First-principles data

A C atom (in C11H24HfN3; bonded to H, 2 C and Hf; one of 5 alike) of reacted HfCp(NMe2)3 (turned into C11H24HfN3 (with H from the slab, on O)) on β-Si3N4(0001) surface with 6.0 OH and 6.0 NH groups per nm² (adsorbed at a surface density of 0.67 × 10¹⁴ per cm²) was studied in r2SCAN+rVV10 (remark: the surface is metastable, as it has a lower form; other products may be lower), where its carbon–hydrogen bond length equals 1.08 Å, its shortest C–C bond equals 1.41 Å, its longest C–C bond equals 1.42 Å, its carbon–hafnium bond length equals 2.52 Å and its z coordinate relative to the highest non-hydrogen atom of the slab without adsorbate equals 2.3 Å. Within r2SCAN+rVV10, a C atom (in C4H13N2O3Si; bonded to 2 H, N and O) of the adsorbed product of the step O-SiH(NMe2)2* + O3 → O-SiH(NMe2)(NMeCH2-OOOH)* (earlier: SiH(NMe2)3 binds at O-H and loses NMe2 as HNMe2) on OH-terminated α-cristobalite SiO2(101) bearing 4.9 single Si–OH groups per square nanometer (adsorbed at a surface density of 0.61 × 10¹⁴ per cm²) (remark: the product may have lower forms) is found to have a carbon–hydrogen bond length of 1.09 Å, a carbon–nitrogen bond length of 1.42 Å, a carbon–oxygen bond length of 1.46 Å and a z coordinate relative to the highest non-hydrogen atom of the slab without adsorbate of 2.6 Å. Within r2SCAN+rVV10, a C atom (in C2H6In; bonded to 3 H and In; C-In 2.15 Å) of the adsorbed product of the step O-H* + InMe3 → O-InMe2* + CH4 on amorphous Al2O3 with 7.2 OH per nm² (coverage 0.90 per nm²) (remark: one small patch, and a learned potential made the glass; the surface is metastable, as it has a lower form; the product may have lower forms) is found to have a carbon–hydrogen bond length of 1.09 Å and a z coordinate relative to the highest non-hydrogen atom of the slab without adsorbate of 0.8 Å.